DFT results

| Crystal | Theory | Remark | Result |
|---|---|---|---|
| I-4 ZnGa2Te4(100) on F-43m ScNiBi(100) | r²SCAN+rVV10 | - | ideal work of separation 1.07 J/m^2; shortest interatomic distance across the interface 2.41 Å; interface dipole 1.38 eV |
| P4/nmm SnO(001) on I-42m Cu2ZnSiTe4(001) | r²SCAN+rVV10 | - | ideal work of separation 0.364 J/m^2; shortest interatomic distance across the interface 2.54 Å; interface dipole -0.581 eV |
| Pm-3n Nb3Au(111) on P21/c Ba2Bi2O5(100) | r²SCAN+rVV10 | this method failed a lab check: work of separation | ideal work of separation 2.86 J/m^2 |
| Fm-3m Ag(111) on I4/mmm KAgO(110), fit 2 | r²SCAN+rVV10 | - | shortest interatomic distance across the interface 2.69 Å; interface dipole 2.21 eV |
| bilayer of Pb2As2Te5 | r²SCAN+rVV10 | this method failed a lab check: work of separation | W_sep 0.355 J/m^2 |
| ZnSe (100)/hexagonal ZnS (10-10) [4H polytype] interface | r²SCAN+rVV10 with HSE06 band edges | - | valence band offset of the film with respect to the substrate 0.819 eV; conduction band offset of the film with respect to the substrate -0.281 eV |
| CoPt (001) on top of GeAsSe (001) | r²SCAN+rVV10 with HSE06 band edges | this method failed a lab check: a barrier's change between two metals on one substrate | electron injection barrier 1.30 eV; hole injection barrier 0.974 eV |
| Cu (100) on top of ZrGeO4 (001) | r²SCAN+rVV10 with HSE06 band edges | this method failed a lab check: a barrier's change between two metals on one substrate | electron injection barrier 1.18 eV; hole injection barrier 4.64 eV |